When B2H6 adsorbed on Ru(0001), with a full layer of H in fcc hollows (coverage 0.99 per nm², intact) is calculated with r2SCAN+rVV10, the closest-contact distance between adsorbate H and surface Ru atoms not bonded to each other is 3.21 Å and the maximum change in B–H bond length upon adsorption is 0.004 Å.